Computed values

amorphous indium gallium oxide with an atomic In:Ga ratio of 2:1, Ga atom (bonded to 5 O; 3.31 Å from the defect) at an O vacancy (charge 0; the missing O was bonded to 3 In and 1 Ga; nearest metals In at 1.7 Å, In at 2.0 Å, Ga at 2.2 Å, In at 2.7 Å and Ga at 3.3 Å) by r2SCAN (remark: not checked against measurements; a learned potential made the glass; includes a lasting rearrangement of the glass; with the core hole its sign may differ) → initial-state Ga 1s binding energy relative to the average for gallium in the defect-free film -0.09 eV, change in the atom's initial-state Ga 1s binding energy on introducing the defect 0.12 eV
low-density amorphous InGaZnO4 (5.24 g/cm³), Ga atom (bonded to 4 O; 2.43 Å from the defect) at an O vacancy holding two H (charge +2; as one H on metal and a hydroxyl; the missing O was bonded to 2 Ga and 1 Zn; nearest metals Ga at 1.7 Å, Ga at 1.9 Å, In at 4.0 Å, Ga at 4.0 Å and Zn at 4.2 Å) by r2SCAN (remark: not checked against measurements; a learned potential made the glass; without the cell's charged background, about 0.2 eV higher per unit of positive charge; with the core hole its sign may differ) → initial-state Ga 1s binding energy relative to the average for gallium in the defect-free film 0.09 eV, change in the atom's initial-state Ga 1s binding energy on introducing the defect 0.11 eV
amorphous indium gallium oxide with an atomic In:Ga ratio of 3:1, Ga atom (bonded to 4 O; 2.42 Å from the defect) at interstitial H (charge -1; as a hydroxyl; nearest metals Ga at 2.4 Å, Ga at 2.5 Å, In at 2.7 Å, Ga at 2.8 Å and In at 3.0 Å) by r2SCAN (remark: not checked against measurements; a learned potential made the glass; it may ionize in a larger cell; metals trap two of the electrons, and in HSE06 such forms are almost never as stable as charge +1; includes a lasting rearrangement of the glass; without the cell's charged background, about 0.2 eV higher per unit of positive charge; with the core hole its sign may differ) → initial-state Ga 1s binding energy relative to the average for gallium in the defect-free film -0.01 eV, change in the atom's initial-state Ga 1s binding energy on introducing the defect 0.20 eV
amorphous gallium zinc oxide with an atomic Ga:Zn ratio of 5:1, Ga atom (bonded to 5 O; 3.98 Å from the defect) at interstitial H (charge -1; as a hydroxyl; nearest metals Ga at 2.4 Å, Ga at 2.4 Å, Zn at 2.9 Å, Ga at 2.9 Å and Ga at 3.3 Å) by r2SCAN (remark: not checked against measurements; a learned potential made the glass; metals trap two of the electrons, and in HSE06 such forms are almost never as stable as charge +1; without the cell's charged background, about 0.2 eV higher per unit of positive charge; with the core hole its sign may differ) → initial-state Ga 1s binding energy relative to the average for gallium in the defect-free film -0.27 eV, change in the atom's initial-state Ga 1s binding energy on introducing the defect -0.03 eV
amorphous phase of In-Ga-Zn-O with 1:1:2 cation stoichiometry, Ga atom (bonded to 4 O; 3.74 Å from the defect) at interstitial H (charge -1; as H on metal; nearest metals Ga at 1.6 Å, Zn at 2.1 Å, Ga at 2.6 Å, Zn at 2.7 Å and Ga at 3.1 Å) by r2SCAN (remark: not checked against measurements; a learned potential made the glass; usually not the lowest form at this charge; without the cell's charged background, about 0.2 eV higher per unit of positive charge; with the core hole its sign may differ) → initial-state Ga 1s binding energy relative to the average for gallium in the defect-free film -0.10 eV, change in the atom's initial-state Ga 1s binding energy on introducing the defect -0.04 eV
amorphous phase of In-Ga-Zn-O with 1:3:2 cation stoichiometry, Ga atom (bonded to 5 O; 2.42 Å from the defect) at an O vacancy holding two H (charge +2; as one H on metal and a hydroxyl; the missing O was bonded to 1 In, 1 Ga and 2 Zn; nearest metals Ga at 1.7 Å, Zn at 2.1 Å, Zn at 2.3 Å, In at 2.8 Å and Ga at 3.5 Å) by r2SCAN (remark: not checked against measurements; a learned potential made the glass; without the cell's charged background, about 0.2 eV higher per unit of positive charge; with the core hole its sign may differ) → initial-state Ga 1s binding energy relative to the average for gallium in the defect-free film 0.62 eV, change in the atom's initial-state Ga 1s binding energy on introducing the defect 0.45 eV
amorphous phase of In-Ga-Zn-O with 4:2:3 cation stoichiometry, Ga atom (bonded to 5 O; 3.95 Å from the defect) at an O vacancy (charge 0; the missing O was bonded to 3 In and 1 Zn; nearest metals In at 1.9 Å, In at 2.2 Å, Zn at 2.3 Å, In at 2.3 Å and Zn at 3.2 Å) by r2SCAN (remark: not checked against measurements; a learned potential made the glass; it may ionize in a larger cell; with the core hole its sign may differ) → initial-state Ga 1s binding energy relative to the average for gallium in the defect-free film -0.26 eV, change in the atom's initial-state Ga 1s binding energy on introducing the defect -0.06 eV
amorphous phase of In-Ga-Zn-O with 2:1:1 cation stoichiometry, Ga atom (bonded to 5 O; 2.42 Å from the defect) at an O vacancy (charge +2; the missing O was bonded to 2 In, 1 Ga and 1 Zn; nearest metals In at 2.1 Å, Zn at 2.4 Å, Ga at 2.4 Å, In at 2.7 Å and In at 3.5 Å) by r2SCAN (remark: not checked against measurements; a learned potential made the glass; the structure isn't a minimum in HSE06; without the cell's charged background, about 0.2 eV higher per unit of positive charge; with the core hole its sign may differ) → initial-state Ga 1s binding energy relative to the average for gallium in the defect-free film 0.40 eV, change in the atom's initial-state Ga 1s binding energy on introducing the defect 0.26 eV
amorphous phase of In-Ga-Zn-O with 2:3:1 cation stoichiometry, Ga atom (bonded to 4 O; 3.59 Å from the defect) at interstitial H (charge -1; as H on metal; nearest metals Ga at 1.6 Å, In at 2.2 Å, Ga at 3.0 Å, Zn at 3.0 Å and Ga at 3.3 Å) by r2SCAN (remark: not checked against measurements; a learned potential made the glass; usually not the lowest form at this charge; includes a lasting rearrangement of the glass; without the cell's charged background, about 0.2 eV higher per unit of positive charge; with the core hole its sign may differ) → initial-state Ga 1s binding energy relative to the average for gallium in the defect-free film 0.13 eV, change in the atom's initial-state Ga 1s binding energy on introducing the defect -0.01 eV
amorphous Ga-Zn oxide (Ga:Zn = 2:1), Ga atom (bonded to 4 O; 3.41 Å from the defect) at interstitial H (charge +1; as a hydroxyl; nearest metals Zn at 2.2 Å, Zn at 2.4 Å, Zn at 2.5 Å, Ga at 2.7 Å and Zn at 2.9 Å) by r2SCAN (remark: not checked against measurements; a learned potential made the glass; without the cell's charged background, about 0.2 eV higher per unit of positive charge; with the core hole its sign may differ) → initial-state Ga 1s binding energy relative to the average for gallium in the defect-free film 0.05 eV, change in the atom's initial-state Ga 1s binding energy on introducing the defect 0.03 eV
amorphous phase of In-Ga-Zn-O with 1:1:4 cation stoichiometry, Ga atom (bonded to 4 O; 3.97 Å from the defect) (the lower in shift of 2 such) at an O vacancy holding one H (charge -1; as H on metal; the missing O was bonded to 4 Zn; nearest metals Zn at 1.5 Å, Zn at 1.7 Å, In at 2.1 Å, Zn at 2.7 Å and Zn at 3.3 Å) by r2SCAN (remark: not checked against measurements; a learned potential made the glass; it may ionize in a larger cell; metals trap two of the electrons, and in HSE06 such forms are almost never as stable as charge +1; without the cell's charged background, about 0.2 eV higher per unit of positive charge; with the core hole its sign may differ) → initial-state Ga 1s binding energy relative to the average for gallium in the defect-free film -0.18 eV, change in the atom's initial-state Ga 1s binding energy on introducing the defect -0.02 eV
amorphous phase of In-Ga-Zn-O with 3:1:2 cation stoichiometry, Ga atom (bonded to 4 O; 2.71 Å from the defect) at interstitial H (charge -1; as a hydroxyl; nearest metals In at 2.6 Å, In at 2.6 Å, Ga at 2.7 Å, Zn at 2.8 Å and In at 3.1 Å) by r2SCAN (remark: not checked against measurements; a learned potential made the glass; it may ionize in a larger cell; metals trap two of the electrons, and in HSE06 such forms are almost never as stable as charge +1; without the cell's charged background, about 0.2 eV higher per unit of positive charge; with the core hole its sign may differ) → initial-state Ga 1s binding energy relative to the average for gallium in the defect-free film 0.24 eV, change in the atom's initial-state Ga 1s binding energy on introducing the defect -0.08 eV